Calculated properties

1. bixbyite V2O3: r2SCAN density 4.86 g/cm^3, decomposition energy ΔEd (compound minus competing phases) 24 meV atom⁻¹, cohesive energy of the solid 6.19 eV per atom, N(EF) 0.56 per eV per atom [experiment: V2O3 (R-3c): cohesive energy = 6.21 eV per atom (heats of formation); V2O3 (corundum, R-3c): density = 4.87 g/cm³ (given as specific gravity)]
2. Li7PH4 (I4/mmm): PBEsol formation energy per atom -0.5 eV per atom
3. trigonal Sc2Ti2B5C (P-3m1): PBEsol net spin moment 0.0 μ_B/atom
4. hexagonal LiHfSe2 (P63/mmc): r2SCAN maximum local magnetic moment 0.36 Bohr magnetons, μ_0M_s 0.13 T, Fermi-level spin polarization magnitude 37 %, energy of the lowest non-ferromagnetic order relative to the ferromagnetic state 1 meV per magnetic atom
5. KLuHf2O6 (Pmc21): PBE net spin moment 0.0 μ_B/atom
6. Rb2AgAuI6 (C2/m): r2SCAN+rVV10 net spin moment 0.0 μ_B/atom
7. orthorhombic Eu2OIF (Cmme): r2SCAN+rVV10 maximum local magnetic moment 6.61 Bohr magnetons, μ_0M_s 1.45 T, Fermi-level spin polarization magnitude 100 %, energy of the lowest non-ferromagnetic order relative to the ferromagnetic state 6 meV per magnetic atom
8. rhombohedral Ta3C2 (R-3m): PBE formation energy per atom -0.6 eV per atom
9. monoclinic FeTaO4 (P2/c): PBE density 7.45 g/cm^3, cohesive energy of the solid 6.40 eV per atom
10. tetragonal HfCrGe (I4/mmm): r2SCAN formation energy per atom -0.5 eV per atom
11. KLaF4 (I41/amd): PBE density 4.00 g/cm^3, decomposition energy ΔEd (compound minus competing phases) -15 meV atom⁻¹, cohesive energy of the solid 5.34 eV per atom
12. CsCa2Nb3O10 (P4/mmm): r2SCAN volume per atom 15 Å^3/atom
13. hexagonal CuVCl3 (P-6c2): r2SCAN+rVV10 net spin moment 0.0 μ_B/atom
14. monoclinic LaThPSe3 (P21/m): r2SCAN+rVV10 bulk modulus B 82 GPa
15. cubic K2NaInF6 (Fm-3m): r2SCAN bulk modulus B 46 GPa
16. Cs3TlF6 (R-3): G0W0 from r2SCAN (with r2SCAN's spin-orbit coupling added) minimum vertical band gap from one-shot GW with spin-orbit coupling 7.64 eV, calculated direct QP gap minus fundamental QP gap (G_0W_0, SOC included) 0.42 eV